Formula  Space group  System  Functional  Result
(001) O$_{3}$Rb surface  P2$_{1}$/c  11.2 Å film  DFT (PBEsol)  average nearest-neighbor distance 1.714 Å; film thickness measured between the outermost atomic centers 10.23 Å; shortest interatomic distance 1.315 Å
Ti3WRu2  P4/mmm  (110) surface, 6.5 Å film  DFT (r2SCAN)  average nearest-neighbor distance 2.613 Å; film thickness measured between the outermost atomic centers 4.407 Å; shortest interatomic distance 2.531 Å
14H-I$_{2}$Pb  P3m1  free-standing 2D crystal, 1 layer  r²SCAN+rVV10  average nearest-neighbor distance 3.238 Å; vertical distance between the top and bottom atoms 3.770 Å; a 4.559 Å
MnFe3Co  -  (010) film, about 8 Å thick (on the ordered crystal's own axes), with Pd for the outermost Mn  DFT (PBEsol)  average nearest-neighbor distance 2.375 Å; vertical distance between the top and bottom atoms 6.351 Å; substituent–host NN distance in the slab 2.508 Å
(11$\bar{2}$0) AlBaPdSr surface  R3m  4.4 Å film  DFT (r2SCAN)  average nearest-neighbor distance 2.757 Å; film thickness measured between the outermost atomic centers 3.027 Å; shortest interatomic distance 2.450 Å
Hf$_{2}$NbS$_{8}$Zr  Pm  free-standing 2D crystal, 1 layer  r²SCAN+D3(BJ)  average nearest-neighbor distance 2.516 Å; vertical distance between the top and bottom atoms 2.954 Å; a 3.574 Å; lattice parameter b 12.43 Å
Ba6O5F  C2/m  (010) surface, 17.4 Å film  DFT (r2SCAN)  average nearest-neighbor distance 2.607 Å; film thickness measured between the outermost atomic centers 16.04 Å; shortest interatomic distance 2.480 Å
NbPd7  I4/mmm  (100) surface, 7.8 Å film  DFT (r2SCAN)  average nearest-neighbor distance 2.659 Å; film thickness measured between the outermost atomic centers 6.138 Å; shortest interatomic distance 2.572 Å
CCaFe  -  (100) slab, about 12 Å thick (on the ordered crystal's own axes), with Y for the outermost Ca  DFT (PBEsol)  average nearest-neighbor distance 2.162 Å; vertical distance between the top and bottom atoms 10.17 Å; substituent–host NN distance in the slab 2.610 Å
(010) Mo$_{4}$Nb surface  Fmmm  4.5 Å film  DFT (r2SCAN)  average nearest-neighbor distance 2.545 Å; film thickness measured between the outermost atomic centers 2.453 Å; shortest interatomic distance 2.466 Å
(100) IrSiZr surface  Pnma  13.0 Å film  DFT (r2SCAN)  average nearest-neighbor distance 2.523 Å; film thickness measured between the outermost atomic centers 12.80 Å; shortest interatomic distance 2.304 Å
PSb  R3m  free-standing 2D crystal, 3 layers  r²SCAN+D3(BJ)  average nearest-neighbor distance 2.597 Å; vertical distance between the top and bottom atoms 8.486 Å; average interlayer spacing 3.565 Å